Q: What does RPBE//r²SCAN+rVV10 give for the etch step (*O)SiF3 + HF(g) → *OH + SiF4(g) (HF breaking the last Si-O back bond; once the site has reacted with 2 HF) on (101)-oriented SiO2 in the alpha-cristobalite phase with 4.9 surface F atoms per nm² (1.63 nm² surface cell) (remark: r2SCAN+rVV10 missed its lab check on barriers)?
A: The activation barrier (from the adsorbed state) is 1.31 eV, the transition-state energy (relative to the separated reactants) is 1.39 eV, the reverse barrier (from the adsorbed products) is 1.69 eV and the overall barrier (largest rise from any state to a later one, desorption included) is 1.39 eV.